Calculated properties

DFT (r2SCAN) gives Cu_i^0 in tin carbide in R3m (supercell of 32 atoms, under carbon-rich conditions) a defect formation energy of 2.61 eV.

DFT-PBEsol gives Al_Si (7-fold site) in NiSi4Ti in R-3m (1-in-16 replacement) an electronic density of states near the Fermi level (within about 0.4 eV) of 0.313 states/eV per atom.

DFT-PBEsol gives the CTi2Zr(11-20) surface in P63/mmc (d_slab = 7.6 Å) an electronic density of states near the Fermi level (within about 0.2 eV) of 0.951 states/eV per atom.

DFT-PBE gives Sn_Co in CoNa3O3 in I-43m (1-in-4 replacement) a total magnetization of the cell of 13 μ_B and a largest local magnetic moment (spin contribution) of 2.682 μ_B.

HSEsol gives 4H-zinc(II) sulfide in P63mc (+1.6% biaxial strain in the (0001) plane) a computed largest eigenvalue gap in the neighborhood of the Fermi level of 3.221 eV and a computed gap between the highest occupied and lowest unoccupied levels of 3.221 eV. In the lab, unstrained ZnS (4H, P63mc) shows a band gap of 3.85 eV.

DFT-PBEsol predicts that the Ni2TiW(110) surface in P4/mmm (d_slab = 5.6 Å) has a surface energy per unit area of 2.70 J m-2.

LAK gives V_Ge^0 (site 5 of 5) in Ge5Sn in P3m1 (supercell of 24 atoms, under germanium-rich conditions) (remark: doubtful: it includes the strain energy of another functional's geometry) a defect formation energy of 1.26 eV.

rev-vdW-DF2 predicts that S2Se2SnTa in Pm has a ΔHf of -0.68 eV per atom.

DFT-PBE gives tetragonal barium titanium oxide in P4mm a mean clamped-ion dielectric constant of 5.825 and an orientationally averaged refractive index in the long-wavelength limit of 2.413. In the lab, it shows an electronic permittivity of 5.8 (square of refractive index) and a refractive index of 2.49 (at 514 nm).

hybrid DFT (HSE06) predicts that a 2D form of HfS4Ti in P2/m (2L) has an ionization energy of 6.48 eV.

DFT-PBEsol gives P_Si (next to 4 Si) in SiSn in P3m1 (1-in-12 replacement) an electronic density of states near the Fermi level (within about 0.4 eV) of 0.216 states/eV per atom.

DFT-PBEsol gives HfO12Pb4Ti2Zr in I4mm a directionally averaged hole effective mass (harmonic mean) of 0.506 m_0, a mixing energy relative to Pb2ZrTiO6 and Pb2HfTiO6 in the P4mm structure of 0.362 meV per atom and a highest zone-center phonon frequency of the computed cell of 828.9 1/cm.

DFT-PBEsol gives the Fe5Mn(100) surface in C2/m (d_slab = 3.4 Å) a magnetic moment of 2.46 Bohr magnetons per atom.

DFT-PBEsol predicts that CuAgInSn in P3m1 has a unit cell dimension a of 4.270 Å, a c-axis lattice parameter of 5.254 Å, a ρ_calc of 8.106 g/cm3, an average nearest-neighbor distance of 2.609 Å and a shortest interatomic contact of 2.581 Å.

DFT-PBE predicts that V_N^0 in sodium nitrite in Imm2 (relative to the pure elements, supercell of 32 atoms) has a defect formation energy of 1.46 eV.

EAM (force field) predicts that the (110) surface of TaWMo2 in Fm-3m (9.0 Å film) has a surface energy per unit area of 2.29 J m-2.